Computed values

Compound & System & Functional & Remark & ⁵⁹Co isotropic hyperfine parameter a [MHz] & ⁵⁹Co dipolar hyperfine term A$_{dip}$ (A$_∥$ = A$_{iso}$ + 2A_dip) [MHz] \\
\hline
diamond cubic Si & Sn$_\text{Si}$–Co$_\text{i}$ center, charge +1, spin 1, about C2v symmetry, nucleus: Co with 9 Si at 2.40 to 2.77 Å and 1 Sn at 2.85 Å, part of the defect and with the most spin & PBEsol on HSE06 geometries & transition-metal guests' couplings missed their lab check; the orbital term is left out, and may be large & -84.1 & -3.67 \\